We ran r2SCAN+rVV10 on Ra2CuUS5 (Cmc2_1) and found that its volume is 27 Å³/atom. When ErPdSi (Pmmn) is calculated with DFT (r2SCAN), the shear modulus is 59.7 GPa, the Young's modulus is 154 GPa, the Poisson ratio is 0.29, the density is 9.17 g/cm³, the hydrostatic bulk modulus is 124 GPa and the universal anisotropy index is 0.18.